DFT results

According to HSE06 on r2SCAN geometries, oxygen-doped Si3Ge (P-4m2) containing 7.5×10²⁰ cm⁻³ of substitutional O_Ge (6.25% of that sublattice) (ordered alloy, periodic array of neutral dopants, at the undoped r2SCAN lattice, site symmetry mm2, no spin-orbit coupling) (remark: not checked against measurements) has an energy of the conduction valley at 0.33 of the way from Γ to Z relative to the band edge (undoped host) of 0.179 eV and a change on doping in the energy of the conduction valley at 0.33 of the way from Γ to Z relative to the band edge of -0.232 eV.